Compound  Symmetry  Method  CBM effective mass [mₑ]
monoclinic K5InBr6  C2/m  r²SCAN+rVV10  0.90
orthorhombic AgInSeS  I2_12_12_1  r²SCAN+rVV10  0.11